RPBE run on interstitial S at the asymmetric 52.2° grain boundary (3 -4 0)/(2 -11 10) (Σ75) in bcc Mo, site ranked 3 of 93 from the most stable by a learned potential, 0.67 solute atoms per nm² (remark: not checked against measurements) finished: segregation energy from its most stable site in bulk Mo (negative if bound) = -2.58 eV